DFT results

According to WC, MnP-type PdSi (space group Pnma) has a theoretical energy gap of 0.00 eV. Measurements on it find a band gap of 0 eV (B31, a metal, no gap). According to optB88-vdW, AlCuO$_2$ (space group R$\bar{3}$m) (fixed CuRhO$_2$ cell) has a theoretical energy gap of 1.32 eV. According to PBE, SbGaN2 (space group R3m) (remark: doubtful: the gap is so narrow that the bands may be crossed or inverted) has a theoretical energy gap of 0.09 eV. At the LDA (VWN) level, S$_2$W (space group P6$_3$/mmc) (biaxially strained by +3% in the (0001) plane, cell otherwise fixed) shows a theoretical energy gap of 0.64 eV. In the lab, unstrained S2W (layer-type, P63/mmc) shows a band gap of 1.35 eV.